DFT results

Measurements on W (Im-3m) find a mean surface energy of 2.9 J/m² (crystal-vapor). The (110) facet of W (13.5 Å film) was studied in PW91 (remark: doubtful: it includes the strain energy of another functional's geometry), where its surface energy σ equals 3.15 J m-2. Within DFT (r2SCAN), the (010) facet of Al₃NPSb [No. 8] (3.6 Å film) is found to have a surface energy σ of 0.47 J m-2. Within DFT (r2SCAN), a neutral Ge monovacancy (site 2 of 8) in SiGe₂ [No. 156] (36-atom cell) is found to have an average displacement of first-nearest-neighbor atoms away from the defect site of -0.239 Å and a maximum displacement of a host atom from its unrelaxed position of 0.295 Å. Zn incorporated on the Ga sublattice in GaAl₃O₆ [No. 146] (1 in 4) was studied in DFT (PBEsol), where its net magnetic moment of the simulation cell (spin only) equals 1 μ_B and its maximum atom-resolved spin moment equals 0.112 μ_B. Al₃V₃N₈ [No. 146] was studied in DFT (PBEsol), where its lattice parameter along the a axis equals 9.699 Å and its c-axis lattice parameter equals 5.855 Å. Within DFT (LDA), FeB-type LaSi is found to have a DOS within ~0.2 eV of E_F of 0.894 states/eV per atom. Within PET-MAD-S 1.6 (machine-learned potential), InGaAl₃Sb₅ [No. 8] is found to have a bulk modulus of 49 GPa. Th₂SeS₅ [No. 6] was studied in r2SCAN+D3(BJ), where its calculated band gap equals 1.88 eV. Within r2SCAN+D3(BJ)-ATM, Si₃CGe₂ [No. 8] is found to have a DOS within ~0.4 eV of E_F of 0.069 states/eV per atom. The (010) facet of Ti₂Al₂CN [No. 44] (6.2 Å film) was studied in DFT (PBE), where its DOS within ~0.2 eV of E_F equals 0.619 states/eV per atom. Within SevenNet-0 (machine-learned potential), the (100) facet of TiNbO₄ [No. 65] (6.6 Å film) is found to have a surface energy σ of 0.69 J m-2. Within DFT (PBEsol), Cl incorporated on the S sublattice in sulvanite Cu₃NbS₄ (12.5% Cl) (remark: doubtful) is found to have a net magnetic moment of the simulation cell (spin only) of 0.158 μ_B and a maximum atom-resolved spin moment of 0.051 μ_B.